DFT results

1. Ti3Se4 (space group C2/m, monoclinic), shear strain of +4.5% between the [001] and [010] directions: PET-OMat-S (machine-learned potential) energy relative to the unstrained cell 4.844 meV/atom, shear stress 1.747 GPa
2. NiAl (space group R-3m, rhombohedral), (0001)-plane biaxial strain: -0.8%: PET-OMat-S (machine-learned potential) energy relative to the unstrained cell 1.231 meV/atom, mean in-plane stress, positive in tension -1.994 GPa
3. α-Ga4GeO8, shear strain of +6.75% between the [010] and [001] directions: PET-OMat-S+D3(BJ) (machine-learned potential) energy relative to the unstrained cell 13.14 meV/atom, shear stress 5.506 GPa
4. Fe2PtNi5 (space group Pmmm, orthorhombic), (001)-plane biaxial strain: -2%: PET-OMat-S (machine-learned potential) energy relative to the unstrained cell 7.456 meV/atom, mean in-plane stress, positive in tension -5.178 GPa
5. RbFeMo2O8 (space group P-3m1, trigonal), +1.5% [1-100] uniaxial strain: PET-OMat-S (machine-learned potential) energy relative to the unstrained cell 1.051 meV/atom, uniaxial stress, positive in tension 1.257 GPa
6. MgCdZn4S6 (space group R3m, rhombohedral), +1% (11-20) biaxial strain, out-of-plane dimension fixed: MACE-MPA-0 (machine-learned potential) energy relative to the unstrained cell 1.949 meV/atom, mean in-plane stress, positive in tension 1.410 GPa
7. MgZnO2 (space group P3m1, trigonal), (0001)-plane biaxial strain: +1%: WC energy relative to the unstrained cell 1.368 meV/atom, mean in-plane stress, positive in tension 1.831 GPa
8. orthorhombic NiSi (space group Pnma, orthorhombic), (010)-plane biaxial strain: -2%: DFT (PBEsol) energy relative to the unstrained cell 5.861 meV/atom, mean in-plane stress, positive in tension -3.837 GPa
9. AuAgGa4 (space group Pmn21, orthorhombic), +1.6% (010) biaxial strain, out-of-plane dimension fixed: PET-OMAD-S (machine-learned potential) (remark: doubtful: it relaxed to a cell whose proportions differ from the given one's by over 8%) energy relative to the unstrained cell 4.253 meV/atom, mean in-plane stress, positive in tension 2.345 GPa
10. K2ClBr (space group R-3m), -0.8% biaxial strain in the (0001) plane: DFT (PBE) energy relative to the unstrained cell 0.371 meV/atom, mean in-plane stress, positive in tension -0.190 GPa
11. Ge3Si3N8 (space group C2, monoclinic), -1% [001] uniaxial strain: DFT (PBEsol) energy relative to the unstrained cell 0.638 meV/atom, uniaxial stress, positive in tension -1.962 GPa
12. Hf3NbN4 (space group R-3m, rhombohedral), (0001)-plane biaxial strain: -2%: RPBE energy relative to the unstrained cell 12.58 meV/atom, mean in-plane stress, positive in tension -8.752 GPa
13. Li2TaNbO6 (space group R3, rhombohedral), +2.4% [0001] uniaxial strain: MACE-MPA-0 (machine-learned potential) energy relative to the unstrained cell 3.666 meV/atom, uniaxial stress, positive in tension 4.574 GPa
14. NaGa4 (space group I4/mmm, tetragonal), -3.6% (001) biaxial strain, out-of-plane dimension fixed: MACE-MPA-0 (machine-learned potential) energy relative to the unstrained cell 12.98 meV/atom, mean in-plane stress, positive in tension -3.070 GPa
15. WMoS2Se2 (space group Cm, monoclinic), (100)-plane biaxial strain: +0.75%: PET-OMAD-S+D3(BJ) (machine-learned potential) energy relative to the unstrained cell 1.695 meV/atom, mean in-plane stress, positive in tension 2.023 GPa
16. nevskite (BiSe), (0001)-plane biaxial strain: -0.8%: GFN1-xTB (tight binding) energy relative to the unstrained cell 0.803 meV/atom, mean in-plane stress, positive in tension -0.592 GPa
17. MnZnPI (space group Cm, monoclinic), (010)-plane biaxial strain: +1.5%: PET-OMat-S (machine-learned potential) (remark: doubtful) energy relative to the unstrained cell 1.719 meV/atom, mean in-plane stress, positive in tension 0.682 GPa
18. InGa3O6 (space group Cm, monoclinic), (010)-plane biaxial strain: +1.5%: GFN1-xTB (tight binding) energy relative to the unstrained cell 3.666 meV/atom, mean in-plane stress, positive in tension 3.238 GPa
19. Ta2Si3C5 (space group P3m1), +0.75% uniaxial strain along [0001]: MACE-MPA-0 (machine-learned potential) energy relative to the unstrained cell 0.606 meV/atom, uniaxial stress, positive in tension 2.187 GPa
20. WMoSSe3 (space group P3m1, trigonal), -1.6% [11-20] uniaxial strain: MACE-MPA-0+D3(BJ) (machine-learned potential) energy relative to the unstrained cell 3.332 meV/atom, uniaxial stress, positive in tension -3.436 GPa
21. Ti3MoCo2 (space group Fmm2, orthorhombic), +3% [100] uniaxial strain: EAM (force field) energy relative to the unstrained cell 5.407 meV/atom, uniaxial stress, positive in tension 3.705 GPa
22. BiTeCl (space group P63mc, hexagonal), (0001)-plane biaxial strain: -1%: PBE+D3(BJ) energy relative to the unstrained cell 1.180 meV/atom, mean in-plane stress, positive in tension -0.556 GPa
23. Sc2In3Al3N8 (space group Cmm2, orthorhombic), shear strain of +0.75% between the [100] and [001] directions: PET-OMAD-S (machine-learned potential) energy relative to the unstrained cell 0.184 meV/atom, shear stress 0.593 GPa
24. alpha-quartz SiO2, -1% [0001] uniaxial strain: BKS (force field) energy relative to the unstrained cell 0.418 meV/atom, uniaxial stress, positive in tension -1.048 GPa
25. TiMoSi4 (space group F222, orthorhombic), +1% [100] uniaxial strain: MACE-MPA-0 (machine-learned potential) energy relative to the unstrained cell 1.294 meV/atom, uniaxial stress, positive in tension 2.967 GPa
26. zinc-blende InAs (space group F-43m, cubic), +1% [001] uniaxial strain: PBE+D3(BJ)+SOC energy relative to the unstrained cell 0.392 meV/atom, uniaxial stress, positive in tension 0.445 GPa
27. dyscrasite (Ag3Sb) (space group Pmm2, orthorhombic), shear strain of +1.5% between the [001] and [010] directions: SevenNet-l3i5 (machine-learned potential) energy relative to the unstrained cell 0.207 meV/atom, shear stress 0.218 GPa
28. Ge5SiC2 (space group R3m, rhombohedral), (0001)-plane biaxial strain: -1%: PET-MAD-S 1.6 (machine-learned potential) energy relative to the unstrained cell -1.979 meV/atom, mean in-plane stress, positive in tension -2.073 GPa
29. AgCuTa2O6 (space group R32, rhombohedral), +1% [0001] uniaxial strain: HSE06 hybrid DFT (remark: doubtful: it includes the strain energy of another functional's geometry) energy relative to the unstrained cell 1.962 meV/atom
30. WTe2, two-dimensional (2D) nanosheet, under an in-plane biaxial strain of -0.75%: Stillinger-Weber (force field) energy relative to the unstrained cell 1.359 meV/atom, mean in-plane stress, positive in tension -0.799 N/m
31. Zn2SSe (space group P3m1, trigonal), +1% [11-20] uniaxial strain: SevenNet-0 (machine-learned potential) energy relative to the unstrained cell 0.470 meV/atom, uniaxial stress, positive in tension 0.685 GPa
32. TaS2, two-dimensional (2D) nanosheet, under an in-plane biaxial strain of -1.6%: CHGNet 0.3.0 (machine-learned potential) energy relative to the unstrained cell 5.157 meV/atom, mean in-plane stress, positive in tension -1.640 N/m